Simulation summary

Task: estimate the MACE-MPA-0 (machine-learned potential) result for TbZn<sub>2</sub>Ga [Fm-3m, #225].
Answer: compression modulus 56 GPa

Q: What does PET-OMAD-S (machine-learned potential) give for PdPtCo<sub>2</sub>O<sub>4</sub> [C2/m, #12]?
A: The compression modulus is 240 GPa.

Task: estimate the MACE-MPA-0 (machine-learned potential) result for aluminum niobate [P2<sub>1</sub>, #4].
Answer: compression modulus 193 GPa

Q: What does SevenNet-0 (machine-learned potential) give for PbBi [P4/mmm, #123]?
A: The compression modulus is 45 GPa.